Within r2SCAN meta-GGA, SnSi3Ge6 (space group Cm) (remark: without LO-TO splitting) is found to have a highest Γ-point phonon frequency of 400 1/cm.
Within r2SCAN meta-GGA, Cs1 F4 Tl1 Zn1 (space group I4mm) (uniaxial strain ∥ [001]: +1%) (remark: without LO-TO splitting) is found to have a highest Γ-point phonon frequency of 399 1/cm.
Within r²SCAN+D3(BJ), Cl1 I1 (space group P2_1/c) (remark: without LO-TO splitting) is found to have a highest Γ-point phonon frequency of 313 1/cm.
Cr1 V7 (space group I4/mmm) ((001) plane strained biaxially by -1.5%) was studied in HSE06 hybrid DFT (remark: without LO-TO splitting), where its highest Γ-point phonon frequency equals 299 1/cm.
ordered Mg0.5Cd0.5Al2O4 (space group F-43m) was studied in DFT (PBEsol) (remark: without LO-TO splitting), where its highest Γ-point phonon frequency equals 803 1/cm.
In1 Lu1 Se2 (space group R3m) ((0001) plane strained biaxially by +1%) was studied in DFT (PBEsol) (remark: without LO-TO splitting), where its highest Γ-point phonon frequency equals 162 1/cm.
Within PET-OMat-S+D3(BJ) (machine-learned potential), B1 Ga1 In1 P3 (space group P3m1) (remark: without LO-TO splitting) is found to have a highest Γ-point phonon frequency of 726 1/cm.
Within PET-OMAD-S (machine-learned potential), Zn2Al (space group Cmmm) (remark: without LO-TO splitting) is found to have a highest Γ-point phonon frequency of 260 1/cm.
ordered Rb2NaP0.5As0.5 (space group P-6m2) was studied in DFT (PBEsol) (remark: without LO-TO splitting), where its highest Γ-point phonon frequency equals 157 1/cm.
Within HSE06+D3(BJ), Hf2 S2 Se4 Sn1 (space group P3m1) (+2% axial strain along [11-20] at fixed cross-section) (remark: without LO-TO splitting) is found to have a highest Γ-point phonon frequency of 339 1/cm.
InAl2As3 (space group Imm2) was studied in DFT (PBEsol) (remark: without LO-TO splitting), where its highest Γ-point phonon frequency equals 351 1/cm.
Within MACE-MPA-0 (machine-learned potential), C3 Ta5 V1 (space group P3m1) (remark: without LO-TO splitting) is found to have a highest Γ-point phonon frequency of 585 1/cm.
Within DFT (PBEsol), Ba1 Cl1 P1 Sr1 (space group R3m) (remark: without LO-TO splitting) is found to have a highest Γ-point phonon frequency of 234 1/cm.
MgCd2Hg2Se5 (space group I-4m2) (-3.6% uniaxial strain along [110]) was studied in HSE06 hybrid DFT (remark: without LO-TO splitting), where its highest Γ-point phonon frequency equals 301 1/cm.
ordered Sr3Si0.5Ge0.5O (space group Imm2) (under 1.5 GPa) was studied in DFT (PBEsol) (remark: without LO-TO splitting), where its highest Γ-point phonon frequency equals 361 1/cm.
Within HSE06 hybrid DFT, Y3GaAlN5 (space group I4mm) (remark: without LO-TO splitting) is found to have a highest Γ-point phonon frequency of 717 1/cm.
Within CHGNet 0.3.0 (machine-learned potential), Cu3 W1 (space group Pm-3m) (remark: without LO-TO splitting) is found to have a highest Γ-point phonon frequency of 207 1/cm.
Within SG4, Cu1 Ga3 P2 Se2 (space group P-4m2) (remark: without LO-TO splitting) is found to have a highest Γ-point phonon frequency of 365 1/cm.
Within r2SCAN meta-GGA, Mo1 N3 Sc1 (space group Ama2) ((100) plane strained biaxially by +1.5%) (remark: without LO-TO splitting) is found to have a highest Γ-point phonon frequency of 913 1/cm.
Si1 V1 (space group P2_13) was studied in MACE-MPA-0 (machine-learned potential) (remark: without LO-TO splitting), where its highest Γ-point phonon frequency equals 413 1/cm.
Within MACE-MPA-0 (machine-learned potential), Hf1 Ru1 Si2 Ti1 (space group I-4m2) (lattice parameters set to HfRuNiSi2 values) (remark: without LO-TO splitting) is found to have a highest Γ-point phonon frequency of 640 1/cm.
Within DFT (PBEsol), ordered Mg1.5Zn0.5GeO4 (space group P-3m1) (remark: without LO-TO splitting) is found to have a highest Γ-point phonon frequency of 780 1/cm.
Cu1 Ta2 W2 (space group I4/mmm) was studied in DFT (PBEsol) (remark: without LO-TO splitting), where its highest Γ-point phonon frequency equals 204 1/cm.
Within r2SCAN meta-GGA, ordered W0.5Mo0.5Pt2 (space group P4/mmm) (uniaxial strain ∥ [001]: +1.6%) (remark: without LO-TO splitting) is found to have a highest Γ-point phonon frequency of 228 1/cm.
Within PET-OMAD-S+D3(BJ) (machine-learned potential), chalcopyrite cadmium tin arsenide (uniaxial strain ∥ [110]: +2%) (remark: without LO-TO splitting) is found to have a highest Γ-point phonon frequency of 231 1/cm.
Within r2SCAN meta-GGA, La2SbO2 (space group I4/mmm) (remark: without LO-TO splitting) is found to have a highest Γ-point phonon frequency of 439 1/cm.
Within DFT (PBEsol), strontium metavanadate (space group C2/m) (remark: without LO-TO splitting) is found to have a highest Γ-point phonon frequency of 994 1/cm.
Within DFT-LDA, rock-salt ScSe (space group Fm-3m) (+2% biaxial strain in the (001) plane, other dimensions held) (remark: without LO-TO splitting) is found to have a highest Γ-point phonon frequency of 259 1/cm.
Mo2 Re1 S1 Se5 (space group Cm) ((001) plane strained biaxially by -0.8%) was studied in rVV10 (remark: without LO-TO splitting), where its highest Γ-point phonon frequency equals 362 1/cm.
Ga1 P1 Sc2 (space group Cmcm) ((001) plane strained biaxially by +0.5%) was studied in MACE-MPA-0 (machine-learned potential) (remark: without LO-TO splitting), where its highest Γ-point phonon frequency equals 350 1/cm.
Within MACE-MPA-0 (machine-learned potential), C6 Nb1 Si3 Ta2 (space group P3m1) (remark: without LO-TO splitting) is found to have a highest Γ-point phonon frequency of 694 1/cm.
Cs1 H1 Sn1 (space group Ama2) (+0.75% [010]/[100] shear strain) was studied in PET-MAD-S 1.6 (machine-learned potential) (remark: without LO-TO splitting), where its highest Γ-point phonon frequency equals 1593 1/cm.